{"compound": "PbGe3Sn2S2Se4", "space_group": "Amm2", "method": "HSE", "remark": "doubtful: it includes the strain energy of another functional's geometry", "formation energy referenced to the I4mm phases of Pb2SnSSe2 and Ge2SnSSe2 [meV per atom]": 0.626}